Simulation summary

crystal & space group & method & result \\
\hline
BiPtScO$_{6}$ & P4$_{2}$nm, No. 102 & r2SCAN & effective mass of conduction electrons within the a–b plane 0.47 m_0; electron effective mass along c 0.62 m_0 \\
Gd$_{5}$O$_{4}$(TeO$_{3}$)$_{2}$Br$_{3}$ & C2/m, No. 12 & r2SCAN & theoretical direct gap E$_{g}$^dir 3.87 eV; theoretical band gap including spin-orbit coupling 3.72 eV \\
AgInGa4Te8 & C2 & r²SCAN+rVV10 & average Bader volume per Ag atom 24.7 Å3; average Bader volume per In atom 24.4 Å3; average Bader volume per Ga atom 18.3 Å3; average Bader volume per Te atom 40.0 Å3 \\
Ni(SO4)2 & R3 & r²SCAN+U & volume per atom 13.6 Å^3/atom \\
Ba$_{4}$Pt$_{2}$Br & R$\bar{3}$m, No. 166 & r²SCAN+rVV10 & formation enthalpy -1.13 eV/atom \\
Zr$_{2}$In$_{3}$ & P4/m, No. 83 & r2SCAN & shear modulus 54.5 GPa; Young's modulus 137 GPa; negative ratio of transverse to axial strain 0.26; ρ$_{calc}$ 7.90 g/cc; modulus of hydrostatic compression 93.6 GPa; elastic anisotropy index Aᵁ 0.36 \\
SrCu3Zn & Imma & r2SCAN & shortest Cu–Cu bond length 2.43 Å; nearest-neighbour bond length d(Cu–Zn) 2.45 Å; nearest-neighbour bond length d(Sr–Cu) 3.13 Å \\
Y2Nb4In3C3 & C2/c & r2SCAN & nearest-neighbour bond length d(Nb–C) 2.16 Å; nearest-neighbour bond length d(Y–C) 2.51 Å; shortest In–In bond length 2.93 Å \\
Rb2HoYS4 & P2/m & r²SCAN+rVV10 & effective mass of electrons 0.56 m_0 \\
Ca$_{3}$WO$_{6}$ & C2/m, No. 12 & r²SCAN shifted to the HSE06 gap & threshold energy for direct absorption of 1 per micrometer 4.91 eV; theoretical blueshift of the absorption onset from the bandgap 0.30 eV; threshold energy for direct absorption of 10 per micrometer 5.06 eV; optical absorption coefficient for vertical transitions at a wavelength of 589 nm 0.00 per μm; ideal solar cell efficiency η (thickness L = 0.5 μm, direct absorption) 0.0 % \\
YbRhIn$_{2}$ & Cmcm, No. 63 & r2SCAN & elastic modulus c$_{11}$ 109 GPa; elastic modulus c$_{12}$ 61.4 GPa; elastic modulus c$_{13}$ 86.8 GPa; elastic modulus c$_{22}$ 114 GPa; elastic modulus c$_{23}$ 59.0 GPa; elastic modulus c$_{33}$ 109 GPa \\
Sr$_{2}$Y$_{2}$Si$_{2}$O & I4/mmm, No. 139 & r2SCAN & shear modulus 44.3 GPa; Young's modulus 107 GPa; negative ratio of transverse to axial strain 0.21; ρ$_{calc}$ 3.98 g/cc; modulus of hydrostatic compression 59.2 GPa; elastic anisotropy index Aᵁ 0.33 \\
ScRhAs & Pnma, No. 62 & r2SCAN & average Bader volume per Sc atom 10.8 Å3; average Bader volume per Rh atom 19.0 Å3; average Bader volume per As atom 19.4 Å3 \\
ordered ZrTe$_{0.5}$S$_{1.5}$ & C2/m, No. 12 & HSE06 & theoretical band-gap energy 0.45 eV \\
Ba2InGa3Ge4 & P-4m2 & r2SCAN & shear modulus 17.6 GPa; Young's modulus 47.4 GPa; negative ratio of transverse to axial strain 0.35; ρ$_{calc}$ 6.14 g/cc; modulus of hydrostatic compression 52.4 GPa; elastic anisotropy index Aᵁ 6.2 \\
Ni$_{2}$VTeSe$_{2}$ & P2$_{1}$/m, No. 11 & r²SCAN+rVV10 & formation enthalpy -0.50 eV/atom \\